First-principles data

## GeO2 on (001) germanium, Ge atom (bonded to 3 Ge at 2.49 to 2.50 Å; 3.9 Å from the defect's centre; 0.6 Å into the Ge from the interface) at interstitial H (charge -1; 2.6 Å into the amorphous GeO2 from the interface) in a stack
HSE06 hybrid DFT results
remark: one small model of the interface; atoms move off their sites; the H stays a proton, with its electrons on the stack's own atoms
q_IAO(Ge) in the ground state: -0.14 e